Computed values

* stibnite antimony sulfide [Pnma, orthorhombic]: PBEsol, with HSE06's band energies acoustic phonons' share of the holes' resistance, to the nearest 5% 5 %, momentum relaxation time of holes 19 fs, hole mobility from full matrix elements, along the best axis 60 cm²/(V s), size of the Seebeck coefficient with 10¹⁸ holes per cm³, by that model 390 μV/K, holes' density-of-states mass on HSE06's bands 0.65 mₑ, weighted hole mobility, the mobility times the density-of-states mass to the power 3/2 24 cm²/(V s)